compound & space group & system & theory & remark & electron effective mass [electron masses] & lab value \\
\hline
rhombohedral Ag$_3$AsSe$_3$ & #161 & - & DFT-r2SCAN & - & 0.38 & - \\
Th2N2BrCl & P21/m & +1.5% biaxial strain in the (001) plane & DFT-PBEsol & - & 0.67 & - \\
hexagonal GeSi$_4$C$_7$ & #174 & [11-20]–[1-100] shear strain: +1.5% & GFN1-xTB (tight binding) & - & 0.34 & - \\
monoclinic NaMgHBr$_2$ & #10 & - & DFT-PBEsol & - & 0.36 & - \\
monoclinic In$_2$GaAl$_2$Sb$_5$ & #8 & - & DFT (LDA) & - & 0.03 & - \\
19H-SiC & #156 & -0.5% (10-10) biaxial strain & DFT-PBE & - & 0.40 & unstrained SiC (α, P63mc): electron mass = 0.6 m_e (averaged effective mass) \\
tetragonal Al$_4$P$_3$As & #121 & -0.5% (001) biaxial strain & DFT (LDA) & - & 0.31 & - \\
cubic Sr$_2$AlBiO$_6$ & #225 & P = 9 GPa & DFT-r2SCAN & - & 0.25 & - \\
Hf3ZrO8 & Pmm2 & +2.4% biaxial strain in the (100) plane, other dimensions held & DFT-PBE & - & 1.13 & - \\
tetragonal HfZrSi$_2$O$_8$ & #119 & - & DFT-PBEsol & doubtful & 1.91 & - \\
rhombohedral Cd$_2$SSe & #160 & +1.5% (0001) biaxial strain & WC & - & 0.07 & - \\
monoclinic Mg$_2$CdZn$_3$O$_6$ & #8 & - & revPBE & - & 0.22 & - \\